Computed values

Crystal, System, Functional, Remark, Result
amorphous Ga-Zn-O with Ga:Zn = 1:1, "O atom (neighbours Ga at 1.90 Å (which has 4 O), Ga at 1.96 Å (4 O), Zn at 1.99 Å (3 O), Zn at 2.19 Å (4 O); 2.9 Å from the defect) at an O vacancy holding one H (charge 0; as H on metal; the missing O was bonded to 1 Ga and 2 Zn; nearest metals Ga at 1.6 Å, Zn at 1.7 Å, Zn at 2.3 Å, Ga at 3.2 Å and Ga at 3.4 Å)", LAK on r2SCAN geometries, a learned potential made the glass; this form is never the stable one in HSE06, s-channel spin population in the atom's projector augmented-wave sphere 0.004 electrons; np↑ − np↓ within the atomic PAW sphere 0.044 electrons
amorphous InGaZnO4, "In atom (neighbours O at 2.05, 2.07, 2.16 and 2.18 Å; nearest metal Ga at 3.03 Å; 2.17 Å from the defect) at an O vacancy (charge +1; the missing O was bonded to 1 In, 1 Ga and 1 Zn; nearest metals Ga at 1.7 Å, Zn at 2.1 Å, In at 2.2 Å, Zn at 2.8 Å and Zn at 3.0 Å)", r²SCAN, a learned potential made the glass; this form is never the stable one in HSE06, s-channel spin population in the atom's projector augmented-wave sphere 0.011 electrons; np↑ − np↓ within the atomic PAW sphere 0.014 electrons; atomic d spin population ρd within the PAW radius 0.008 electrons